Relaxed structures from a DFT study of Mg on Hf's site next to Ti on Hf's site in HfO2 (P21/c)

They can include metastable forms and reference structures, such as a clean host or a free molecule. Learned potentials proposed many of the starting structures, and made any amorphous part.

A periodic cell (Hf46MgO96Ti), relaxed in r2SCAN:
144
Lattice="-4.2421 10.3633 -5.2226 4.2421 10.3633 5.2226 11.0983 -5.1817 -5.2226" pbc="T T T"
Ti 7.674 7.571 -9.084
O 6.397 6.568 -8.045
O 6.619 3.916 -7.755
O 6.692 9.13 -7.736
O 3.444 6.862 -7.05
O 8.49 1.707 -7.037
Hf 5.186 7.953 -6.751
Hf 5.104 2.83 -6.746
Hf -0.032 8.009 -6.736
Hf 7.313 0.212 -6.306
Mg 7.273 5.18 -6.307
Hf 2.207 5.414 -6.313
Hf 2.215 10.571 -6.312
Hf 7.309 10.596 -6.326
O 8.365 6.905 -6.057
O 9.049 -0.867 -6.019
O 3.889 4.293 -6.013
O 9.068 4.272 -5.985
O -1.219 9.514 -5.991
O 3.927 9.465 -6.03
O 9.068 9.571 -6.048
O 10.85 -3.844 -5.382
O 5.74 1.311 -5.342
O 10.872 1.316 -5.339
O 0.62 6.524 -5.344
O 5.741 6.518 -5.287
O 10.927 6.505 -5.323
O 0.617 11.693 -5.323
O 5.732 11.716 -5.34
O 10.855 11.719 -5.327
O 6.198 3.815 -5.09
O 1.098 9.04 -5.097
O 6.24 9.069 -5.127
O 8.319 6.356 -4.678
O 8.072 0.894 -4.416
O 2.932 6.064 -4.42
O 2.934 11.24 -4.417
O 8.05 11.257 -4.424
O -2.257 11.301 -4.345
Hf 9.848 4.907 -4.181
Hf 4.677 4.981 -4.157
Hf 9.775 -0.223 -4.113
Hf -0.485 10.168 -4.113
Hf 4.647 10.151 -4.147
Hf 9.756 10.171 -4.122
Hf 9.819 15.353 -4.112
Hf 6.865 2.38 -3.708
Hf 12.008 2.359 -3.688
Hf 12.004 7.54 -3.692
Hf 1.754 7.561 -3.702
Hf 6.829 7.599 -3.742
Hf 1.747 12.733 -3.691
Hf 6.879 12.749 -3.699
Hf 11.969 12.76 -3.684
O 8.601 -1.711 -3.405
O 3.466 3.486 -3.389
O 8.54 3.573 -3.384
O 3.476 8.646 -3.403
O -1.643 8.655 -3.411
O 8.562 8.701 -3.407
O 3.444 13.857 -3.4
O 8.566 13.865 -3.417
O -1.827 13.644 -3.278
O 5.306 1.256 -2.725
O 10.407 1.276 -2.729
O 0.202 6.434 -2.737
O 10.438 6.42 -2.737
O 5.302 6.453 -2.707
O 0.142 11.631 -2.696
O 5.295 11.62 -2.729
O 10.414 11.613 -2.717
O 5.316 16.818 -2.72
O 5.794 -1.26 -2.488
O 0.681 3.928 -2.488
O 5.783 3.931 -2.479
O 10.924 3.909 -2.504
O 0.678 9.118 -2.499
O 5.808 9.092 -2.518
O 10.905 9.091 -2.492
O 0.593 14.268 -2.485
O 5.778 14.295 -2.497
O 7.69 6.766 -1.979
O 2.512 1.705 -1.809
O 7.626 1.717 -1.812
O 12.726 1.751 -1.794
O 2.504 6.886 -1.782
O 12.738 6.901 -1.809
O 2.498 12.086 -1.811
O 7.628 12.067 -1.82
O 2.502 17.256 -1.809
Hf 9.338 7.97 -1.554
Hf -0.896 2.81 -1.539
Hf 4.221 2.801 -1.521
Hf 9.328 2.826 -1.52
Hf -0.91 7.998 -1.519
Hf 4.225 7.972 -1.518
Hf 4.223 13.178 -1.522
Hf -0.904 13.162 -1.418
Hf 1.312 0.226 -1.094
Hf 1.326 5.395 -1.091
Hf 6.433 5.395 -1.09
Hf 11.565 5.396 -1.081
Hf 1.354 10.573 -1.096
Hf 6.452 10.582 -1.1
Hf 1.315 15.771 -1.077
O 8.127 4.281 -0.762
O 13.292 4.324 -0.798
O 8.131 9.424 -0.787
O 3.066 9.495 -0.816
O 3.022 14.668 -0.806
O 3.003 4.246 -0.731
O 4.832 6.471 -0.089
O 9.99 6.512 -0.12
O 4.88 11.689 -0.126
O 0.252 3.78 0.133
O 5.337 3.844 0.142
O 10.467 3.865 0.111
O 0.301 9.016 0.127
O 5.367 9.002 0.101
O 10.478 9.023 0.116
O 0.23 14.2 0.122
O 5.345 14.211 0.113
O 0.257 19.41 0.108
O 7.213 6.116 0.755
O 12.328 6.073 0.799
O 2.099 11.223 0.814
O 7.197 11.243 0.786
O 2.06 16.422 0.802
O 2.04 5.98 0.857
Hf 3.736 4.904 1.132
Hf 8.9 4.973 1.091
Hf 3.806 10.142 1.082
Hf 8.905 10.132 1.085
Hf 3.783 15.339 1.083
Hf 5.991 7.545 1.528
Hf 11.14 7.554 1.529
Hf 6.018 12.742 1.517
O 2.637 8.617 1.788
O 7.699 8.667 1.838
O 2.61 13.83 1.8
O 4.427 6.417 2.502
O 4.444 11.623 2.48
O 4.928 9.112 2.727
Hf 3.354 8 3.707

A periodic cell (Hf46MgO96Ti, charge -2), relaxed in r2SCAN:
144
Lattice="-4.2421 10.3633 -5.2226 4.2421 10.3633 5.2226 11.0983 -5.1817 -5.2226" pbc="T T T"
Hf 7.735 7.514 -8.88
O 6.084 6.511 -8.028
O 6.656 3.925 -7.746
O 6.669 9.126 -7.72
O 8.551 1.747 -7.005
O 3.358 6.918 -7.018
O 8.471 6.901 -7.041
Hf 5.133 2.853 -6.742
Hf 5.14 7.936 -6.737
Hf -0.023 7.986 -6.744
Hf 7.329 0.231 -6.311
Mg 7.371 5.332 -6.26
Hf 2.195 5.407 -6.303
Hf 2.212 10.575 -6.299
Hf 7.311 10.584 -6.316
O 9.129 4.199 -6.051
O 9.034 -0.865 -6.039
O 3.9 4.318 -6.039
O -1.2 9.474 -6.012
O 3.927 9.483 -6.025
O 9.043 9.518 -6.036
O 10.869 -3.857 -5.358
O 10.823 1.409 -5.378
O 5.738 1.317 -5.347
O 0.609 6.519 -5.341
O 5.695 6.526 -5.304
O 10.854 6.512 -5.336
O 0.627 11.698 -5.332
O 5.743 11.696 -5.339
O 10.845 11.707 -5.332
O 6.2 3.806 -5.096
O 1.114 9.027 -5.088
O 6.256 9.029 -5.114
O 8.045 0.87 -4.416
O 2.92 6.042 -4.406
O 8.084 6.029 -4.395
O -2.171 11.209 -4.416
O 2.942 11.226 -4.404
O 8.059 11.234 -4.407
Hf 4.693 4.985 -4.167
Hf 9.772 -0.214 -4.134
Hf 9.762 4.958 -4.145
Hf -0.457 10.128 -4.108
Hf 4.667 10.124 -4.14
Hf 9.782 10.147 -4.131
Hf 9.794 15.341 -4.102
Hf 6.864 2.382 -3.711
Hf 11.971 2.393 -3.723
Hf 1.736 7.541 -3.673
Hf 6.901 7.5 -3.748
Hf 11.989 7.551 -3.703
Hf 1.751 12.734 -3.691
Hf 6.885 12.738 -3.689
Hf 11.988 12.771 -3.674
O 8.578 -1.694 -3.421
O 8.596 3.445 -3.417
O 3.489 3.459 -3.424
O -1.605 8.61 -3.374
O 3.469 8.642 -3.411
O 8.612 8.635 -3.432
O -1.636 13.818 -3.434
O 3.478 13.818 -3.427
O 8.58 13.84 -3.417
O 5.303 1.257 -2.728
O 10.413 1.264 -2.735
O 0.206 6.402 -2.738
O 5.311 6.436 -2.712
O 10.43 6.435 -2.722
O 0.194 11.598 -2.724
O 5.304 11.622 -2.729
O 10.452 11.618 -2.713
O 5.296 16.803 -2.727
O 5.785 -1.253 -2.489
O 0.684 3.909 -2.491
O 5.8 3.93 -2.49
O 10.903 3.925 -2.485
O 0.632 9.066 -2.455
O 5.797 9.112 -2.505
O 10.916 9.109 -2.491
O 0.671 14.281 -2.501
O 5.784 14.292 -2.494
O 2.512 1.716 -1.804
O 7.613 1.723 -1.791
O 12.72 1.738 -1.8
O 2.512 6.905 -1.791
O 7.617 6.908 -1.798
O 12.734 6.907 -1.796
O 2.496 12.083 -1.798
O 7.629 12.089 -1.802
O 2.493 17.263 -1.802
Hf -0.879 2.807 -1.516
Hf 4.218 2.823 -1.525
Hf 9.333 2.807 -1.523
Hf 4.234 7.993 -1.532
Hf 9.338 7.989 -1.53
Ti -0.99 8.053 -1.517
Hf -0.958 13.132 -1.533
Hf 4.211 13.168 -1.524
Hf 1.331 0.214 -1.09
Hf 1.285 5.43 -1.096
Hf 6.437 5.405 -1.089
Hf 11.559 5.4 -1.082
Hf 1.303 10.548 -1.081
Hf 6.449 10.587 -1.102
Hf 1.306 15.751 -1.083
O 3.034 4.325 -0.815
O 8.16 4.318 -0.809
O 13.28 4.321 -0.807
O 3.058 9.504 -0.815
O 8.163 9.494 -0.813
O 3.038 14.681 -0.818
O 4.866 6.52 -0.108
O 9.974 6.517 -0.115
O 4.876 11.699 -0.121
O 10.468 3.846 0.119
O 0.232 3.857 0.117
O 5.351 3.851 0.115
O 5.367 9.028 0.111
O 10.478 9.03 0.112
O 0.299 9.061 0.142
O 0.244 14.211 0.126
O 5.347 14.211 0.116
O 0.261 19.394 0.106
O 2.038 6.049 0.811
O 7.179 6.047 0.814
O 12.278 6.044 0.813
O 2.077 11.236 0.811
O 7.181 11.225 0.808
O 2.051 16.408 0.817
Hf 3.767 4.958 1.085
Hf 8.904 4.964 1.091
Hf 3.791 10.146 1.082
Hf 8.908 10.15 1.085
Hf 3.776 15.335 1.096
Hf 5.998 7.551 1.526
Hf 11.131 7.561 1.529
Hf 6.015 12.746 1.521
O 2.621 8.637 1.796
O 7.721 8.64 1.802
O 2.613 13.816 1.804
O 4.421 6.434 2.498
O 4.44 11.617 2.488
O 4.928 9.104 2.721
Hf 3.343 7.994 3.702

A periodic cell (Hf46MgO96Ti, charge -3, net moment 1 μB), relaxed in r2SCAN:
144
Lattice="-4.2421 10.3633 -5.2226 4.2421 10.3633 5.2226 11.0983 -5.1817 -5.2226" pbc="T T T"
Hf 7.737 7.515 -8.882
O 6.082 6.514 -8.036
O 6.65 3.925 -7.751
O 6.668 9.132 -7.721
O 8.506 1.691 -7.037
O 3.356 6.917 -7.014
O 8.46 6.929 -7.033
Hf 5.136 2.849 -6.746
Hf 5.14 7.935 -6.742
Hf -0.02 7.99 -6.747
Hf 7.33 0.234 -6.319
Mg 7.415 5.315 -6.261
Hf 2.194 5.407 -6.298
Hf 2.209 10.573 -6.303
Hf 7.308 10.587 -6.313
O 9.029 -0.887 -6.025
O 3.898 4.317 -6.04
O 9.15 4.288 -6.034
O -1.184 9.5 -6.042
O 3.93 9.488 -6.031
O 9.043 9.527 -6.038
O 10.863 -3.864 -5.362
O 5.735 1.313 -5.346
O 10.841 1.329 -5.307
O 0.608 6.52 -5.339
O 5.685 6.53 -5.302
O 10.87 6.53 -5.334
O 0.633 11.704 -5.336
O 5.737 11.698 -5.33
O 10.847 11.71 -5.331
O 6.196 3.801 -5.096
O 1.121 9.022 -5.116
O 6.256 9.032 -5.116
O 8.039 0.859 -4.407
O 2.918 6.036 -4.404
O 8.07 6.043 -4.371
O -2.171 11.218 -4.42
O 2.937 11.217 -4.4
O 8.05 11.236 -4.405
Hf 9.742 4.935 -4.193
Hf 4.696 4.988 -4.172
Hf 9.782 -0.209 -4.134
Hf -0.454 10.122 -4.112
Hf 4.666 10.125 -4.142
Hf 9.78 10.152 -4.13
Hf 9.794 15.339 -4.107
Hf 6.865 2.376 -3.712
Hf 11.967 2.39 -3.722
Hf 6.895 7.506 -3.744
Hf 11.985 7.546 -3.705
Hf 1.733 7.553 -3.672
Hf 1.748 12.73 -3.69
Hf 6.881 12.739 -3.686
Hf 12 12.768 -3.659
O 8.575 -1.704 -3.417
O 8.586 3.437 -3.406
O 3.491 3.458 -3.426
O -1.608 8.618 -3.443
O 3.489 8.625 -3.425
O 8.607 8.641 -3.429
O -1.634 13.825 -3.434
O 3.48 13.811 -3.43
O 8.571 13.845 -3.416
O 5.3 1.256 -2.729
O 10.406 1.265 -2.71
O 0.203 6.408 -2.734
O 5.311 6.435 -2.71
O 10.433 6.443 -2.722
O 0.18 11.613 -2.724
O 5.3 11.621 -2.726
O 10.405 11.618 -2.72
O 5.296 16.803 -2.726
O 5.788 -1.251 -2.499
O 0.684 3.915 -2.487
O 5.799 3.932 -2.49
O 10.901 3.916 -2.483
O 0.708 9.106 -2.516
O 5.797 9.117 -2.503
O 10.918 9.111 -2.495
O 0.677 14.283 -2.5
O 5.779 14.293 -2.491
O 2.508 1.728 -1.802
O 7.606 1.727 -1.784
O 12.725 1.735 -1.798
O 2.514 6.91 -1.792
O 7.608 6.921 -1.784
O 12.741 6.896 -1.802
O 2.494 12.081 -1.801
O 7.619 12.098 -1.796
O 2.495 17.27 -1.798
Ti -0.947 8.026 -1.552
Hf -0.88 2.807 -1.514
Hf 4.219 2.827 -1.525
Hf 9.333 2.808 -1.522
Hf 4.234 7.993 -1.533
Hf 9.342 7.984 -1.535
Hf -0.956 13.136 -1.531
Hf 4.206 13.165 -1.523
Hf 1.332 0.215 -1.09
Hf 1.283 5.44 -1.081
Hf 6.439 5.406 -1.089
Hf 11.551 5.397 -1.095
Hf 1.294 10.538 -1.086
Hf 6.449 10.588 -1.099
Hf 1.307 15.755 -1.081
O 3.039 4.327 -0.812
O 8.159 4.322 -0.807
O 13.272 4.314 -0.808
O 3.071 9.513 -0.822
O 8.166 9.501 -0.819
O 3.041 14.681 -0.82
O 4.873 6.523 -0.108
O 9.968 6.506 -0.119
O 4.879 11.703 -0.12
O 0.242 3.837 0.118
O 10.465 3.844 0.121
O 5.357 3.852 0.115
O 5.371 9.028 0.112
O 10.465 9.01 0.112
O 0.245 14.219 0.125
O 5.345 14.212 0.119
O 0.256 19.399 0.099
O 0.343 9.065 0.157
O 7.175 6.04 0.822
O 12.275 6.041 0.806
O 2.075 6.067 0.811
O 2.091 11.245 0.808
O 7.179 11.222 0.814
O 2.054 16.402 0.806
Hf 3.774 4.959 1.087
Hf 8.903 4.964 1.092
Hf 3.789 10.147 1.08
Hf 8.911 10.146 1.079
Hf 3.776 15.336 1.1
Hf 5.999 7.553 1.526
Hf 11.134 7.558 1.526
Hf 6.015 12.749 1.524
O 2.629 8.637 1.799
O 7.726 8.632 1.792
O 2.613 13.82 1.807
O 4.428 6.435 2.501
O 4.445 11.616 2.487
O 4.934 9.104 2.72
Hf 3.346 7.996 3.704
